Calculated properties

Crystal	Space group	Case	Theory	Result	experimental value
SrTiO3	P6_3/mmc	(0001) plane strained biaxially by +1.2%	PBEsol	effective mass of electrons 0.62 mₑ	SrTiO3 (phase not stated): electron mass 5 m_e (1.4e+20 carriers per cm³, 0.3 to 4 K, density-of-states, all ellipsoids, n-type, electronic heat capacity)
ordered W0.5Mo0.5SeTe	P2_1/m	under uniaxial strain of +1.5% in the [100] direction	PBE+D3(BJ)	density of electronic states g(E) within roughly 0.4 eV on either side of the Fermi level 0.334 states/eV per atom; strain energy per atom 2.286 meV/atom; uniaxial stress (tension positive) 2.077 GPa	-
Ga4SeS3	P3m1	-2.4% biaxial strain in the (0001) plane	PBE+D3(BJ)	relative change in the (0001) interplanar spacing 1.183 %	-
TiHfCN	Cm	under uniaxial strain of -0.75% in the [010] direction	PBEsol	first-shell Ti bond distance (max.) 2.256 angstrom; mean lateral strain ε_lat 0.163 %	-